Simulation summary

According to r²SCAN+rVV10, GeTe(100) [Fm$\bar{3}$m] with a Cr(100) [Im$\bar{3}$m] overlayer has a shortest nearest-neighbour distance across the interface of 2.65 Å and a dipole potential step across the interface of -0.43 eV.

According to r²SCAN+rVV10, P63/mmc AuSn(10-10) on I-42d CuInS2(101) has a shortest nearest-neighbour distance across the interface of 2.51 Å and a dipole potential step across the interface of -0.88 eV.

According to r²SCAN+rVV10, Ge$_2$ON$_2$(110) [Cmc2$_1$] with a W(110) [Im$\bar{3}$m] overlayer has a shortest nearest-neighbour distance across the interface of 1.97 Å and a dipole potential step across the interface of 0.18 eV.

According to r²SCAN+rVV10, I4/mcm TiSb2(101) on F-43m GaAs(110) has a shortest nearest-neighbour distance across the interface of 2.60 Å and a dipole potential step across the interface of -0.26 eV.

At the r²SCAN+rVV10 level, LaAlO$_3$(100) [Pm$\bar{3}$m] with a Cu(100) [Fm$\bar{3}$m] overlayer shows a shortest nearest-neighbour distance across the interface of 2.12 Å and a dipole potential step across the interface of 1.62 eV.

According to r²SCAN+rVV10, MgO(100) [Fm$\bar{3}$m] with an AuZn(100) [Pm$\bar{3}$m] overlayer has a shortest nearest-neighbour distance across the interface of 2.13 Å and a dipole potential step across the interface of 1.73 eV.

According to r²SCAN+rVV10, Pm-3m TiIr3(100) on I4/m Ba2CaWO6(110) has a shortest nearest-neighbour distance across the interface of 2.00 Å and a dipole potential step across the interface of 2.39 eV.

At the r²SCAN+rVV10 level, Pnma PtSi(100) on F-43m InAs(110) shows a shortest nearest-neighbour distance across the interface of 2.30 Å and a dipole potential step across the interface of 0.49 eV.

At the r²SCAN+rVV10 level, KMgH$_3$(110) [Pm$\bar{3}$m] with a Co$_2$FeAl(110) [Fm$\bar{3}$m] overlayer shows a shortest nearest-neighbour distance across the interface of 1.63 Å and a dipole potential step across the interface of 2.28 eV.

According to r²SCAN+rVV10, Pmmn Cu3Sn(100) on R-3m Sr3P2O8(0001) has a shortest nearest-neighbour distance across the interface of 2.57 Å and a dipole potential step across the interface of 1.89 eV.

At the r²SCAN+rVV10 level, ScAlCO(01$\bar{1}$2) [R$\bar{3}$m] with a ScNi$_2$(100) [Fd$\bar{3}$m] overlayer shows a shortest nearest-neighbour distance across the interface of 1.85 Å and a dipole potential step across the interface of 0.87 eV.

At the r²SCAN+rVV10 level, InSe(0001) [P$\bar{6}$m2] with a MgPd(111) [Pm$\bar{3}$m] overlayer shows a shortest nearest-neighbour distance across the interface of 2.57 Å and a dipole potential step across the interface of -0.08 eV.

At the r²SCAN+rVV10 level, MgB$_7$(011) [Imma] with a Ru(0001) [P6$_3$/mmc] overlayer shows a shortest nearest-neighbour distance across the interface of 2.06 Å and a dipole potential step across the interface of 0.16 eV.

At the r²SCAN+rVV10 level, Pm-3m LaPd3(111) on R-3m B(10-11) shows a shortest nearest-neighbour distance across the interface of 2.13 Å.

At the r²SCAN+rVV10 level, HfO$_2$(011) [Pbca] with a NiSb$_2$(010) [Pnnm] overlayer shows a shortest nearest-neighbour distance across the interface of 2.09 Å and a dipole potential step across the interface of 0.85 eV.

According to r²SCAN+rVV10, Ge(111) [Fd$\bar{3}$m] with a HoTl(111) [Pm$\bar{3}$m] overlayer has a shortest nearest-neighbour distance across the interface of 2.78 Å and a dipole potential step across the interface of -1.52 eV.

According to r²SCAN+rVV10, CaO(100) [Fm$\bar{3}$m] with a Hf$_2$Ge(211) [I4/mcm] overlayer has a shortest nearest-neighbour distance across the interface of 2.08 Å and a dipole potential step across the interface of 3.33 eV.

According to r²SCAN+rVV10, Im-3m Na(110) on I-42d ZnGeP2(100) has a shortest nearest-neighbour distance across the interface of 2.76 Å and a dipole potential step across the interface of -1.68 eV.

According to r²SCAN+rVV10, R-3m PtCoO2(01-12) on P-4m2 AlInAs2(100) [zincblende (110)] has a shortest nearest-neighbour distance across the interface of 1.87 Å and a dipole potential step across the interface of 0.81 eV.

At the r²SCAN+rVV10 level, As$_2$S$_3$(010) [P2$_1$/c] with a TaN(100) [Fm$\bar{3}$m] overlayer shows a shortest nearest-neighbour distance across the interface of 2.29 Å and a dipole potential step across the interface of -2.05 eV.

According to r²SCAN+rVV10, BaSnO$_3$(100) [Pm$\bar{3}$m] with a WSi$_2$(001) [I4/mmm] overlayer has a shortest nearest-neighbour distance across the interface of 1.65 Å and a dipole potential step across the interface of 0.86 eV.

According to r²SCAN+rVV10, BiAlO$_3$(11$\bar{2}$0) [R3c] with a TiAl(101) [P4/mmm] overlayer has a shortest nearest-neighbour distance across the interface of 1.81 Å.

According to r²SCAN+rVV10, HfSe$_3$(001) [P2$_1$/m] with an AuZn(110) [Pm$\bar{3}$m] overlayer has a shortest nearest-neighbour distance across the interface of 2.55 Å and a dipole potential step across the interface of -0.09 eV.

According to r²SCAN+rVV10, BeS(100) [F$\bar{4}$3m] with a HfN(100) [Fm$\bar{3}$m] overlayer has a shortest nearest-neighbour distance across the interface of 1.67 Å and a dipole potential step across the interface of -1.25 eV.

According to r²SCAN+rVV10, SiC(110) [F$\bar{4}$3m] with a ScAl$_3$(100) [Pm$\bar{3}$m] overlayer has a shortest nearest-neighbour distance across the interface of 2.00 Å and a dipole potential step across the interface of -0.62 eV.

According to r²SCAN+rVV10, NaYS$_2$(10$\bar{1}$4) [R$\bar{3}$m] with a MoO$_2$(001) [P4$_2$/mnm] overlayer has a shortest nearest-neighbour distance across the interface of 2.17 Å and a dipole potential step across the interface of 0.58 eV.

At the r²SCAN+rVV10 level, CdSe(10$\bar{1}$0) [P6$_3$mc] with a CaAg(001) [Cmcm] overlayer shows a shortest nearest-neighbour distance across the interface of 2.70 Å and a dipole potential step across the interface of -1.28 eV.

According to r²SCAN+rVV10, C(110) [Fd$\bar{3}$m] with a La$_2$Hf$_2$O$_7$(110) [Fd$\bar{3}$m] overlayer has a shortest nearest-neighbour distance across the interface of 1.38 Å.

According to r²SCAN+rVV10, InGaSb$_2$(100) [P$\bar{4}$m2] [zincblende (110)] with a Nb(110) [Im$\bar{3}$m] overlayer has a shortest nearest-neighbour distance across the interface of 2.70 Å and a dipole potential step across the interface of 0.61 eV.

According to r²SCAN+rVV10, P63/mmc Lu(0001) on Fm-3m ZrO2(111) has a shortest nearest-neighbour distance across the interface of 2.10 Å and a dipole potential step across the interface of 0.08 eV.

According to r²SCAN+rVV10, ZrO$_2$(001) [P4$_2$/nmc] with a Ti$_2$AlN(0001) [P6$_3$/mmc] overlayer has a shortest nearest-neighbour distance across the interface of 2.05 Å and a dipole potential step across the interface of 1.02 eV.

At the r²SCAN+rVV10 level, CaSnO$_3$(010) [Pnma] with an YSi$_2$(10$\bar{1}$0) [P6/mmm] overlayer shows a shortest nearest-neighbour distance across the interface of 1.67 Å and a dipole potential step across the interface of 0.54 eV.